When a Mn substitutional on Si in stannite-type HgCu2SiTe4 (1 out of 4) is calculated with r2SCAN+rVV10 (remark: doubtful: the moment doesn't fit the electron count, so bands are partly filled on this k-mesh), the theoretical HOMO-LUMO gap is 0.000 eV.